Computed values

PdHf7Ge16O48 in P2 was studied in HSE06 hybrid DFT, where its calculated E_gap with SO coupling equals 3.26 eV.